ZrO2 with the monoclinic P21/c structure, Bi acceptors on 12.5% of the cation sublattice, O-site vacancies (3.12%) providing charge compensation, fully relaxed, single Zr28Bi4O62 SQS; r²SCAN+rVV10 (remark: the monoclinic phase is strongly distorted); mean strain-clamped static permittivity, electronic plus ionic 22.2; minimum principal value of the static relative permittivity tensor at fixed strain 18.4; intermediate principal component of the static permittivity tensor (clamped) 22.8; largest principal static dielectric constant at fixed strain 25.5
monoclinic (P21/c) HfO2 with Sn on 6.25% of the cation sites, clamped to the polar phase's (111) plane at -2% biaxial strain, in its own lowest orientation, one quasi-random Hf30Sn2O64 cell; r²SCAN+rVV10 (remark: not checked against measurements; the monoclinic phase is strongly distorted); mean strain-clamped static permittivity, electronic plus ionic 19.8; εr,⊥ (static, clamped), long axis ~55° and twofold axis ~55° to the film's normal, normal within its acute angle 19.0; tr(ε∞)/3 4.54; minimum principal value of the static relative permittivity tensor at fixed strain 14.2; intermediate principal component of the static permittivity tensor (clamped) 19.4; largest principal static dielectric constant at fixed strain 25.8
La/W co-substituted Pca2₁ Hf0.5Zr0.5O2 (La on 12.5% of cation sites, W on 6.25% of cation sites), fully relaxed, single Hf13Zr13La4W2O64 SQS; r2SCAN meta-GGA; mean strain-clamped static permittivity, electronic plus ionic 30.3; static dielectric tensor component ε11 at fixed strain, with 1 along the long axis a 22.3; static relative permittivity εr along the b axis at constant strain 36.9; static dielectric tensor component ε33 at fixed strain, with 3 along the polar axis c 31.8
Lu-doped tetragonal (P42/nmc) ZrO2 with Lu on 6.25% of cation sites and compensating vacancies on 1.56% of O sites, fully relaxed, single Zr30Lu2O63 SQS; DFT (PBEsol) (remark: the same calculation in r2SCAN+rVV10 missed its lab check); mean strain-clamped static permittivity, electronic plus ionic 43.6; minimum principal value of the static relative permittivity tensor at fixed strain 22.0; intermediate principal component of the static permittivity tensor (clamped) 53.8; largest principal static dielectric constant at fixed strain 55.0
polar orthorhombic (Pca21) Hf0.5Zr0.5O2 with Ba on 3.12% of the cation sites and compensating vacancies on 1.56% of the O sites, (001) film, in-plane biaxial strain -2%, a single quasi-random Zr16Hf15BaO63 configuration; r²SCAN+rVV10 (remark: not checked against measurements); mean strain-clamped static permittivity, electronic plus ionic 21.8; static dielectric constant perpendicular to the film plane at constant strain 24.3; tr(ε∞)/3 4.89; static dielectric tensor component ε11 at fixed strain, with 1 along the long axis a 19.1; static relative permittivity εr along the b axis at constant strain 22.0; static dielectric tensor component ε33 at fixed strain, with 3 along the polar axis c 24.3
tetragonal P42/nmc phase of HfO2 with 6.25% Ce on cation sites, the dopants filling neighbouring cation planes one after another, planes normal to the polar phase's c axis, no external stress, supercell composition Hf30Ce2O64; DFT-LDA (remark: the same calculation in r2SCAN+rVV10 missed its lab check; functionals disagree widely); mean strain-clamped static permittivity, electronic plus ionic 52.5; minimum principal value of the static relative permittivity tensor at fixed strain 19.7; intermediate principal component of the static permittivity tensor (clamped) 65.0; largest principal static dielectric constant at fixed strain 72.9
polar orthorhombic (Pca21) HfO2, (101) growth plane, -3% biaxial strain; DFT-LDA (remark: not checked against measurements); mean strain-clamped static permittivity, electronic plus ionic 20.0; static dielectric constant perpendicular to the film plane at constant strain 21.1; tr(ε∞)/3 5.19; static dielectric tensor component ε11 at fixed strain, with 1 along the long axis a 18.4; static relative permittivity εr along the b axis at constant strain 20.6; static dielectric tensor component ε33 at fixed strain, with 3 along the polar axis c 21.0
monoclinic (P21/c) ZrO2 with In on 6.25% of the cation sites and compensating vacancies on 1.56% of the O sites, stress-free, one quasi-random Zr30In2O63 cell; DFT-LDA; mean strain-clamped static permittivity, electronic plus ionic 19.1; minimum principal value of the static relative permittivity tensor at fixed strain 15.8; intermediate principal component of the static permittivity tensor (clamped) 20.0; largest principal static dielectric constant at fixed strain 21.6
monoclinic (P21/c) Hf0.5Zr0.5O2 with Lu on 6.25% of the cation sites and compensating vacancies on 1.56% of the O sites, stress-free, one quasi-random Hf15Zr15Lu2O63 cell; HSE06 hybrid DFT; mean strain-clamped static permittivity, electronic plus ionic 17.9; minimum principal value of the static relative permittivity tensor at fixed strain 15.3; intermediate principal component of the static permittivity tensor (clamped) 18.6; largest principal static dielectric constant at fixed strain 19.8
perovskite polymorph of SrHfO3, (111) film at 0% biaxial strain, space group Pnma, pseudocubic axes a ≤ b ≤ c, single domain at 0 K and fixed strain; r²SCAN+rVV10 with PBEsol's Born charges and ε∞ (remark: not checked against measurements); mean zero-frequency dielectric permittivity ε(0) 27.7; out-of-plane ε(0) 29.0; zero-frequency relative permittivity along a 28.2; static permittivity εb 27.4; static permittivity parallel to the c axis 27.4
polar orthorhombic (space group No. 29) HfO2 co-substituted with Y (6.25% of cation sites) and Si (3.12% of cation sites) plus compensating O-site vacancies (1.56% of O sites), fully relaxed, single Hf29Y2SiO63 SQS; DFT-LDA; mean strain-clamped static permittivity, electronic plus ionic 22.1; static dielectric tensor component ε11 at fixed strain, with 1 along the long axis a 19.2; static relative permittivity εr along the b axis at constant strain 23.4; static dielectric tensor component ε33 at fixed strain, with 3 along the polar axis c 23.6
anatase TiO2 with 1 La for Ti and 1 interstitial H in 8 formula units, lowest arrangement found, stress-free, space group P1, the ideal anatase cell's axes a ≤ b, single domain at 0 K and fixed strain; r²SCAN+rVV10 with PBEsol's Born charges and ε∞ (remark: this method missed its lab check; the cell is polar, so this may be a frozen ferroelectric's response); mean zero-frequency dielectric permittivity ε(0) 37.7; zero-frequency relative permittivity along a 52.7; static permittivity εb 33.4; static permittivity parallel to the c axis 27.1
cation–anion codoped Pca2₁ ZrO2 (La on 12.5% of cation sites, F on 6.25% of anion sites), fully relaxed, single Zr28La4O60F4 SQS; DFT (PBEsol); mean strain-clamped static permittivity, electronic plus ionic 27.0; static dielectric tensor component ε11 at fixed strain, with 1 along the long axis a 23.2; static relative permittivity εr along the b axis at constant strain 28.3; static dielectric tensor component ε33 at fixed strain, with 3 along the polar axis c 29.4
HfO2 with the monoclinic P21/c structure, Er acceptors on 6.25% of the cation sublattice, O-site vacancies (1.56%) providing charge compensation, coherent with the (001) plane of the polar phase at 0% biaxial strain, in its own most stable orientation, one SQS supercell (Hf30Er2O63); DFT (PBEsol) (remark: not checked against measurements); mean strain-clamped static permittivity, electronic plus ionic 17.8; static relative permittivity perpendicular to the film plane, strain held fixed, long axis along the normal and twofold axis lying in the plane 15.3; tr(ε∞)/3 4.90; minimum principal value of the static relative permittivity tensor at fixed strain 15.0; intermediate principal component of the static permittivity tensor (clamped) 19.0; largest principal static dielectric constant at fixed strain 19.6
polar orthorhombic (space group No. 29) ZrO2 co-substituted with Ga (6.25% of cation sites) and Sc (6.25% of cation sites) plus compensating O-site vacancies (3.12% of O sites), fully relaxed, single Zr28Ga2Sc2O62 SQS; r²SCAN+rVV10 (remark: the polar phase is strongly distorted; linear only in small fields); mean strain-clamped static permittivity, electronic plus ionic 30.5; static dielectric tensor component ε11 at fixed strain, with 1 along the long axis a 20.8; static relative permittivity εr along the b axis at constant strain 28.1; static dielectric tensor component ε33 at fixed strain, with 3 along the polar axis c 42.5
polar orthorhombic (Pca21) HfO2 with Al on 12.5% of the cation sites and compensating vacancies on 3.12% of the O sites, (001) film, in-plane biaxial strain 0%, a single quasi-random Hf28Al4O62 configuration; DFT (PBEsol) (remark: not checked against measurements; a more distorted form of the stress-free polar phase is lower); mean strain-clamped static permittivity, electronic plus ionic 24.7; static dielectric constant perpendicular to the film plane at constant strain 28.8; tr(ε∞)/3 4.88; static dielectric tensor component ε11 at fixed strain, with 1 along the long axis a 19.8; static relative permittivity εr along the b axis at constant strain 25.5; static dielectric tensor component ε33 at fixed strain, with 3 along the polar axis c 28.8
Hf0.5Zr0.5O2 with the monoclinic P21/c structure, Mg acceptors on 6.25% of the cation sublattice, O-site vacancies (3.12%) providing charge compensation, fully relaxed, single Hf15Zr15Mg2O62 SQS; r2SCAN meta-GGA; mean strain-clamped static permittivity, electronic plus ionic 18.0; minimum principal value of the static relative permittivity tensor at fixed strain 15.6; intermediate principal component of the static permittivity tensor (clamped) 18.8; largest principal static dielectric constant at fixed strain 19.7
Si-doped polar orthorhombic (Pca2_1) ZrO2 with Si on 3.12% of the cation sites and uncompensated vacancies on 3.12% of the O sites, fully relaxed, single Zr31SiO62 SQS; DFT (PBEsol) (remark: not checked against measurements); mean strain-clamped static permittivity, electronic plus ionic 26.8; tr(ε∞)/3 6.20; static dielectric tensor component ε11 at fixed strain, with 1 along the long axis a 22.8; static relative permittivity εr along the b axis at constant strain 28.6; static dielectric tensor component ε33 at fixed strain, with 3 along the polar axis c 28.9
polar orthorhombic (Pca21) Hf0.5Zr0.5O2, (001) film, in-plane biaxial strain 0%, a single quasi-random Hf16Zr16O64 configuration; r²SCAN+rVV10 (remark: not checked against measurements); mean strain-clamped static permittivity, electronic plus ionic 22.9; static dielectric constant perpendicular to the film plane at constant strain 23.8; tr(ε∞)/3 4.90; static dielectric tensor component ε11 at fixed strain, with 1 along the long axis a 20.0; static relative permittivity εr along the b axis at constant strain 24.8; static dielectric tensor component ε33 at fixed strain, with 3 along the polar axis c 23.8
Gd-doped tetragonal (P42/nmc) HfO2 with Gd on 12.5% of cation sites and compensating vacancies on 3.12% of O sites, coherent with the (001) plane of the polar phase at 0% biaxial strain, in its own most stable orientation, one SQS supercell (Hf28Gd4O62); r2SCAN meta-GGA (remark: the same calculation in r2SCAN+rVV10 missed its lab check; the tetragonal cell is distorted, and is tetragonal only on average); mean strain-clamped static permittivity, electronic plus ionic 25.2; clamped out-of-plane static dielectric constant with the c axis lying in the film plane 28.6; minimum principal value of the static relative permittivity tensor at fixed strain 19.0; intermediate principal component of the static permittivity tensor (clamped) 27.1; largest principal static dielectric constant at fixed strain 29.4
perovskite BaTiO3 with 6 Ba replaced by Ca in a supercell of 8 formula units, constant-strain, single-domain values at 0 K for one stress-free quasirandom P42mc structure, pseudocubic axes ordered a ≤ b ≤ c; DFT (PBEsol) (remark: the same calculation in r2SCAN+rVV10 missed its lab check; the perovskite cell's tilts and polarity may come from its cation order; the cell is polar, so this may be a frozen ferroelectric's response); mean zero-frequency dielectric permittivity ε(0) 175; zero-frequency relative permittivity along a 244; static permittivity εb 244; static permittivity parallel to the c axis 37.1
Y/Nb co-substituted Pca2₁ ZrO2 (Y on 6.25% of cation sites, Nb on 6.25% of cation sites), (001) film, in-plane biaxial strain 0%, a single quasi-random Zr28Y2Nb2O64 configuration; DFT (PBEsol) (remark: not checked against measurements); mean strain-clamped static permittivity, electronic plus ionic 27.4; static dielectric constant perpendicular to the film plane at constant strain 28.6; tr(ε∞)/3 5.56; static dielectric tensor component ε11 at fixed strain, with 1 along the long axis a 23.4; static relative permittivity εr along the b axis at constant strain 30.2; static dielectric tensor component ε33 at fixed strain, with 3 along the polar axis c 28.6
perovskite polymorph of LaScO3, (110) film coherently strained by 0% in plane, P-1, pseudocubic frame with a ≤ b, monodomain at 0 K and fixed strain; DFT-LDA (remark: not checked against measurements); mean zero-frequency dielectric permittivity ε(0) 30.0; out-of-plane ε(0) 30.3; zero-frequency relative permittivity along a 31.0; static permittivity εb 29.7; static permittivity parallel to the c axis 29.3
polar orthorhombic (Pca21) HfO2 with Nd on 6.25% of the cation sites and compensating vacancies on 1.56% of the O sites, fully relaxed, single Hf30Nd2O63 SQS; DFT-LDA; mean strain-clamped static permittivity, electronic plus ionic 21.7; static dielectric tensor component ε11 at fixed strain, with 1 along the long axis a 19.3; static relative permittivity εr along the b axis at constant strain 23.4; static dielectric tensor component ε33 at fixed strain, with 3 along the polar axis c 22.4
polar orthorhombic (Pca21) HfO2 with Ca on 3.12% of the cation sites and compensating vacancies on 1.56% of the O sites, (111) film, in-plane biaxial strain +3%, a single quasi-random Hf31CaO63 configuration; DFT (PBEsol) (remark: not checked against measurements); mean strain-clamped static permittivity, electronic plus ionic 27.7; static dielectric constant perpendicular to the film plane at constant strain 26.2; tr(ε∞)/3 5.05; static dielectric tensor component ε11 at fixed strain, with 1 along the long axis a 22.3; static relative permittivity εr along the b axis at constant strain 29.9; static dielectric tensor component ε33 at fixed strain, with 3 along the polar axis c 30.8
TiO2 (anatase, 16 f.u. cell, 1 Ce in place of Ti), stress-free, space group C2, the ideal anatase cell's axes a ≤ b, single domain at 0 K and fixed strain; DFT (PBEsol) (remark: the same calculation in r2SCAN+rVV10 missed its lab check; the cell is polar, so this may be a frozen ferroelectric's response); mean zero-frequency dielectric permittivity ε(0) 64.0; zero-frequency relative permittivity along a 78.8; static permittivity εb 78.8; static permittivity parallel to the c axis 34.4
polar orthorhombic (Pca21) Hf0.5Zr0.5O2 with Be on 3.12% of the cation sites and compensating vacancies on 1.56% of the O sites, (111) film, in-plane biaxial strain -2%, a single quasi-random Zr16Hf15BeO63 configuration; DFT (PBEsol) (remark: not checked against measurements); mean strain-clamped static permittivity, electronic plus ionic 23.7; static dielectric constant perpendicular to the film plane at constant strain 24.5; tr(ε∞)/3 5.27; static dielectric tensor component ε11 at fixed strain, with 1 along the long axis a 20.8; static relative permittivity εr along the b axis at constant strain 24.9; static dielectric tensor component ε33 at fixed strain, with 3 along the polar axis c 25.3
Si-doped tetragonal HfO2 (P42/nmc) with 6.25% of the cation sites substituted, coherent with the (111) plane of the polar phase at +2% biaxial strain, in its own most stable orientation, one SQS supercell (Hf30Si2O64); r²SCAN+rVV10 (remark: this method missed its lab check; the tetragonal cell is distorted, and is tetragonal only on average); mean strain-clamped static permittivity, electronic plus ionic 27.0; out-of-plane static permittivity at fixed strain, fourfold axis about 55° from the film normal 26.8; minimum principal value of the static relative permittivity tensor at fixed strain 20.5; intermediate principal component of the static permittivity tensor (clamped) 29.0; largest principal static dielectric constant at fixed strain 31.6
Hf0.5Zr0.5O2 in the monoclinic P21/c phase with cation-site fractions of 12.5% La and 6.25% Ce and a compensating O-site vacancy fraction of 3.12%, fully relaxed, single Hf13Zr13La4Ce2O62 SQS; r2SCAN meta-GGA; mean strain-clamped static permittivity, electronic plus ionic 21.3; minimum principal value of the static relative permittivity tensor at fixed strain 18.5; intermediate principal component of the static permittivity tensor (clamped) 21.8; largest principal static dielectric constant at fixed strain 23.6
polar orthorhombic (Pca21) Hf0.5Zr0.5O2 with Sr on 6.25% of the cation sites and compensating vacancies on 3.12% of the O sites, (001) film, in-plane biaxial strain 0%, a single quasi-random Hf15Zr15Sr2O62 configuration; r2SCAN meta-GGA (remark: not checked against measurements); mean strain-clamped static permittivity, electronic plus ionic 24.1; static dielectric constant perpendicular to the film plane at constant strain 26.2; tr(ε∞)/3 4.75; static dielectric tensor component ε11 at fixed strain, with 1 along the long axis a 21.7; static relative permittivity εr along the b axis at constant strain 24.3; static dielectric tensor component ε33 at fixed strain, with 3 along the polar axis c 26.2
polar orthorhombic (Pca21) HfO2 with Sm on 18.8% of the cation sites and compensating vacancies on 4.69% of the O sites, fully relaxed, single Hf26Sm6O61 SQS; DFT-LDA (remark: the polar phase is strongly distorted); mean strain-clamped static permittivity, electronic plus ionic 24.7; static dielectric tensor component ε11 at fixed strain, with 1 along the long axis a 21.5; static relative permittivity εr along the b axis at constant strain 24.0; static dielectric tensor component ε33 at fixed strain, with 3 along the polar axis c 28.8
rutile-structured TiO2 with 2 gallium substituted for titanium and 1 missing oxygen atom per 8 formula units, (110) film with in-plane lattice fixed to SnO2, most favorable arrangement found, P1 symmetry, a ≤ b in the ideal rutile frame, one domain, fixed-cell response at 0 K; DFT (PBEsol) (remark: the same calculation in r2SCAN+rVV10 missed its lab check; for one orientation of the dopants; the cell is polar, so this may be a frozen ferroelectric's response; undoped rutile TiO2 comes out much too soft); mean zero-frequency dielectric permittivity ε(0) 38.2; out-of-plane ε(0) 35.0; zero-frequency relative permittivity along a 35.0; static permittivity εb 38.3; static permittivity parallel to the c axis 41.2